DFT results

We ran PBEsol on HSE06 geometries on hafnium replacing gallium in gallium phosphide (GaP) (charge -1, spin 1, about C3v symmetry, nucleus: P with 3 Ga at 2.34 Å and 1 Hf at 2.48 Å, 2.48 Å from the atom with the most spin, mean of 3 alike) (remark: the isotropic part lacks core polarization; in a test radical the isotropic part was over 25% off the all-electron value) and found that its isotropic hfcc a(³¹P) is -30.4 MHz and its axial hyperfine parameter b of phosphorus-31 (with A∥ = a + 2b) is -0.64 MHz.
When arsenic replacing indium in indium phosphide (InP) (charge +1, spin 1/2, about Td symmetry, nucleus: P with 1 As at 2.47 Å and 3 In at 2.60 Å, with the most spin, mean of 4 alike) is calculated with r²SCAN on HSE06 geometries (remark: the isotropic part lacks core polarization), the isotropic hfcc a(³¹P) is 245 MHz and the axial hyperfine parameter b of phosphorus-31 (with A∥ = a + 2b) is 53.8 MHz.